formula  system  functional  remark  ΔE_B(Co 2p3/2) relative to the substrate line [eV]
pristine cobalt (0001) substrate  surface Co atom (bonded to 9 Co, and to C and N of the adsorbate; level with the adsorbate-free surface's top heavy atom) beside the adsorbed product of the step aniline → NHPh* + H* (aniline dissociates at a bond to H), surface concentration Γ = 1.19 nm⁻²  RPBE ΔSCF on r2SCAN+rVV10 geometries  its lab check passed, but had no case like this; the product may have lower forms; about the mean of a spin-split line  -0.17
CoSi2(111) (bare, Si-Co-Si termination)  surface Co atom (bonded to 7 Si, and to As of the adsorbate; 0.4 Å below the adsorbate-free surface's top heavy atom) beside intact adsorbed AsH3, surface concentration Γ = 0.91 nm⁻²  RPBE ΔSCF on r2SCAN+rVV10 geometries  its lab check passed, but had no case like this  -0.09